CrB(010) covered by Sn(101), coincidence cell 2 by r2SCAN+rVV10 => interface separation energy 3.07 J/m^2, minimum distance across the interface d$_{min}$ 2.59 angstrom, work function difference (film minus the substrate) 0.200 eV
Ag(111) deposited on YF$_{3}$(010) by r2SCAN+rVV10 (remark: this method failed a lab check: a work of adhesion's change between two substrates) => work of interfacial separation per unit area 0.380 J/m^2, W$_{ad}$ (capped at 2γ_metal) 0.378 J/m^2, Young contact angle θ$_{Y}$ 134 deg
BaZnOS(010) covered by rock-salt NbN(100) by r2SCAN+rVV10 (remark: this method failed a lab check: work of separation) => interface separation energy 0.651 J/m^2
ZnSiO$_{3}$(110) covered by Ru(10$\bar{1}$1), coincidence cell 3 by r2SCAN+rVV10 => minimum distance across the interface d$_{min}$ 2.05 angstrom, dipole potential step across the interface -1.08 eV
Cr(110) on a ZnGeAs$_{2}$(101) substrate by r2SCAN+rVV10 with HSE06 band edges (remark: this method failed a lab check: a barrier's change between two metals on one substrate) => Schottky barrier to the conduction band 0.465 eV, Schottky barrier to the valence band 0.556 eV
Hf$_{3}$C$_{2}$Sb [#194] by DFT-r2SCAN => V/N 16 A^3/atom
Y$_{2}$Si$_{2}$O$_{7}$(110) covered by MgAl$_{2}$Se$_{4}$(0001) by r2SCAN+rVV10 => interface separation energy 0.352 J/m^2, minimum distance across the interface d$_{min}$ 3.00 angstrom, dipole potential step across the interface -0.215 eV
ferroelectric orthorhombic HfO$_{2}$(100) covered by LaNi$_{2}$(100) by r2SCAN+rVV10 => minimum distance across the interface d$_{min}$ 2.01 angstrom, dipole potential step across the interface -1.24 eV
SiGe(110) covered by Hf$_{3}$Ge(110) by r2SCAN+rVV10 => minimum distance across the interface d$_{min}$ 2.49 angstrom, dipole potential step across the interface -0.964 eV
CuInTe$_{2}$(001) covered by YCuO$_{2}$(11$\bar{2}$2) by r2SCAN+rVV10 => interface separation energy 1.01 J/m^2, minimum distance across the interface d$_{min}$ 2.07 angstrom, dipole potential step across the interface -1.27 eV
film of YCuO$_{2}$(11$\bar{2}$0) on BaSnO$_{3}$(100) by r2SCAN+rVV10 with HSE06 band edges => valence band offset of the film with respect to the substrate 2.04 eV, conduction band offset of the film with respect to the substrate 3.38 eV
I41/amd Sn(110) on P21/c SrBiO3(10-1) by r2SCAN+rVV10 (remark: this method failed a lab check: work of separation) => interface separation energy 1.72 J/m^2
Mg$_{2}$ZnSe$_{2}$S [#36] by HSE06 with spin-orbit coupling where it matters, over all directions => electron band mass 0.21 mₑ
IrO$_{2}$(101) on an AlInAs$_{2}$(100) [zincblende (110)] substrate by r2SCAN+rVV10 with HSE06 band edges (remark: this method failed a lab check: a barrier's change between two metals on one substrate) => Schottky barrier to the conduction band 0.881 eV, Schottky barrier to the valence band 0.517 eV
junction between InAsP (P fraction 0.0625) and In$_{0.1875}$Ga$_{0.8125}$As$_{0.4375}$Sb$_{0.5625}$ on a (001) InAs$_{0.5}$P$_{0.5}$ substrate by HSE06 + spin-orbit coupling => conduction band offset of the second layer with respect to the first layer 0.480 eV, valence band offset of the first layer with respect to the second layer -0.360 eV, calculated E$_{g}$(first layer) 0.375 eV, calculated E$_{g}$(second layer) 0.494 eV
Pnma SrRuO3(100) on P63/mmc Mg(0001) by r2SCAN+rVV10 => interface separation energy 2.48 J/m^2, minimum distance across the interface d$_{min}$ 1.97 angstrom, work function difference (film minus the substrate) 1.12 eV